Simulation summary

When rhombohedral Co5Pd in R32, No. 155 (ε_[1-100] = -3%, uniaxial) is calculated with DFT-PBEsol (remark: doubtful), the energy relative to the unstrained cell is 9.460 meV/atom.

When orthorhombic Zn3SeTe2 in Cmc21, No. 36 (biaxial ε∥ = +3%, (001) plane) is calculated with DFT-PBE, the energy relative to the unstrained cell is 13.60 meV/atom and the mean in-plane stress, positive in tension is 2.732 GPa.

We ran MACE-MPA-0 (machine-learned potential) on WCrGe2Si2 in Amm2 (+1% biaxial strain in the (100) plane) and found that its energy relative to the unstrained cell is 3.612 meV/atom and its mean in-plane stress, positive in tension is 4.005 GPa.

We ran PET-OMat-S (machine-learned potential) on trigonal RuNi2Si6 in P-3m1, No. 164 (biaxial ε∥ = +0.8%, (0001) plane) and found that its energy relative to the unstrained cell is 1.086 meV/atom and its mean in-plane stress, positive in tension is 1.636 GPa.

We ran GFN1-xTB (tight binding) on trigonal Si3Ge2Sn in P3m1, No. 156 (biaxial ε∥ = +1.2%, (10-10) plane) and found that its energy relative to the unstrained cell is 2.892 meV/atom and its mean in-plane stress, positive in tension is 1.550 GPa.

We ran MACE-MPA-0 (machine-learned potential) on orthorhombic HfZr2NbO8 in Pmm2, No. 25 (biaxial ε∥ = +2%, (001) plane) and found that its energy relative to the unstrained cell is 14.89 meV/atom and its mean in-plane stress, positive in tension is 10.19 GPa.

We ran PET-OMat-S (machine-learned potential) on rhombohedral Co3GeSnS2 in R-3m, No. 166 (biaxial ε∥ = -0.5%, (0001) plane) and found that its energy relative to the unstrained cell is 0.432 meV/atom and its mean in-plane stress, positive in tension is -0.941 GPa.

We ran PET-OMat-S (machine-learned potential) on monoclinic YSc2AlN4 in C2/m, No. 12 (biaxial ε∥ = -2%, (100) plane) and found that its energy relative to the unstrained cell is 12.46 meV/atom and its mean in-plane stress, positive in tension is -8.787 GPa.

We ran DFT-PBE on AuCuSn2 in C2/m (-2% uniaxial strain along [001]) (remark: doubtful) and found that its energy relative to the unstrained cell is 3.536 meV/atom.

We ran PET-OMat-S (machine-learned potential) on orthorhombic NbTi3Si8 in Pmm2, No. 25 (ε_[100] = -2%, uniaxial) and found that its energy relative to the unstrained cell is 3.630 meV/atom and its uniaxial stress, positive in tension is -3.989 GPa.

We ran CHGNet 0.3.0 (machine-learned potential) on 2H-CuAlO2 in P63/mmc, No. 194 (biaxial ε∥ = -2%, (0001) plane) and found that its energy relative to the unstrained cell is 7.244 meV/atom and its mean in-plane stress, positive in tension is -5.722 GPa.

We ran MACE-MPA-0 (machine-learned potential) on monoclinic Zr4Ti3N7 in C2/m, No. 12 (biaxial ε∥ = +2%, (001) plane) and found that its energy relative to the unstrained cell is 11.68 meV/atom and its mean in-plane stress, positive in tension is 8.300 GPa.

We ran AM05 on tetragonal Cd2ZnS3 in I-4m2, No. 119 (biaxial ε∥ = +1.5%, (001) plane) and found that its energy relative to the unstrained cell is 2.012 meV/atom and its mean in-plane stress, positive in tension is 0.887 GPa.

We ran EAM (force field) on Fe7Co4Ni3 in P4/mmm (-0.75% uniaxial strain along [001]) and found that its energy relative to the unstrained cell is 0.102 meV/atom and its uniaxial stress, positive in tension is -0.380 GPa.

We ran DFT-PBEsol on cubic Si7Ge in P-43m, No. 215 (biaxial ε∥ = -1.2%, (001) plane) and found that its energy relative to the unstrained cell is 3.068 meV/atom and its mean in-plane stress, positive in tension is -2.031 GPa.

We ran PBE+D3(BJ) on cubic CdTe (+2.4% biaxial (001) strain at constant perpendicular cell length) and found that its energy relative to the unstrained cell is 10.57 meV/atom and its mean in-plane stress, positive in tension is 1.913 GPa.

When GeSi3 in Imm2 (+0.5% biaxial strain in the (010) plane) is calculated with DFT (LDA), the energy relative to the unstrained cell is 0.677 meV/atom and the mean in-plane stress, positive in tension is 1.086 GPa.

When tetragonal V2H in I41/amd, No. 141 (biaxial ε∥ = -3%, (001) plane) is calculated with DFT-r2SCAN (remark: doubtful), the energy relative to the unstrained cell is 22.27 meV/atom.

When osbornite (TiN) (biaxial ε∥ = -1%, (110) plane) is calculated with MEAM (force field), the energy relative to the unstrained cell is 4.023 meV/atom and the mean in-plane stress, positive in tension is -6.875 GPa.

When SnGe4SeTe4 in Cm (-1% biaxial strain in the (010) plane) is calculated with DFT-PBEsol, the energy relative to the unstrained cell is 1.737 meV/atom and the mean in-plane stress, positive in tension is -1.026 GPa.

When CuCr2S2Te2 in Cm (-0.75% biaxial strain in the (100) plane) is calculated with MACE-MPA-0 (machine-learned potential), the energy relative to the unstrained cell is 0.719 meV/atom and the mean in-plane stress, positive in tension is -0.742 GPa.

When orthorhombic FeCoB in Fmmm, No. 69 (under +1.5% shear between [010] and [100]) is calculated with PET-OMat-S (machine-learned potential), the energy relative to the unstrained cell is 0.780 meV/atom and the shear stress is 1.867 GPa.

We ran SevenNet-l3i5 (machine-learned potential) on cubic Sr2ScReO6 in Fm-3m, No. 225 (biaxial ε∥ = +1.5%, (001) plane) and found that its energy relative to the unstrained cell is 5.415 meV/atom and its mean in-plane stress, positive in tension is 4.267 GPa.

When trigonal Zr2Nb4C3N3 in P3m1, No. 156 (biaxial ε∥ = +1.2%, (10-10) plane) is calculated with SevenNet-0 (machine-learned potential), the energy relative to the unstrained cell is 4.060 meV/atom and the mean in-plane stress, positive in tension is 4.617 GPa.